| Compound | Case | Functional | Remark | Hf 4f core-level shift relative to the same atom in the defect-free structure [eV] |
|---|---|---|---|---|
| monoclinic HfO2(001) on amorphous SiO2 | Hf atom (bonded to 7 O at 2.04 to 2.48 Å; 4.6 Å from the defect's centre; 1.2 Å into the monoclinic HfO2 from the interface) at interstitial H (charge +1; 0.6 Å into the amorphous SiO2 from the interface) in a stack | HSE06 ΔSCF | atoms' shifts narrowly missed their lab check; one small model of the interface; the frozen core made Hf's shifts 21% too large in test molecules | 0.31 |
| HfO2/Si(001) | Hf atom (bonded to 5 O at 1.99 to 2.08 Å and 1 Cl at 2.73 Å; bonded to the added Cl; 2.5 Å into the amorphous HfO2 from the interface) at a Si dangling bond (backed by three Si) with added Cl (charge 0; at the interface) in a stack | r2SCAN ΔSCF on HSE06 geometries | atoms' shifts narrowly missed their lab check; one small model of the interface; without the defect, a final state kept from drawing electrons into an empty level; the frozen core made Hf's shifts 21% too large in test molecules | -0.22 |